At the scalar-relativistic r2SCAN level, an isolated Mg⁰–Si⁰ atom pair (lowest electronic state found, spin-unrestricted) shows a ⟨S²⟩ at 0.8 Å of 2.02, a ⟨S²⟩ at 0.9 Å of 2.01, a ⟨S²⟩ at 1 Å of 2.01, a ⟨S²⟩ at 1.1 Å of 2.01, a ⟨S²⟩ at 1.2 Å of 2.01 and a ⟨S²⟩ at 1.3 Å of 2.01.
At the scalar-relativistic ωB97M-V level, an isolated Cr⁰–Zr⁰ atom pair (lowest electronic state found, relative to the separate atoms) (remark: not checked against measurements) shows an interaction energy at a separation of 0.25 Å of 9897.7 eV, an interaction energy at a separation of 0.3 Å of 6583.5 eV, an interaction energy at a separation of 0.35 Å of 4391.0 eV, an interaction energy at a separation of 0.4 Å of 3034.8 eV, an interaction energy at a separation of 0.45 Å of 2178.7 eV and an interaction energy at a separation of 0.5 Å of 1598.7 eV.